Computed values

| Formula | Space group | System | Functional | Work function φ [eV] |
|---|---|---|---|---|
| orthorhombic LiGa6Si | Imm2 | (010)-oriented surface | r2SCAN+rVV10 | 4.38 |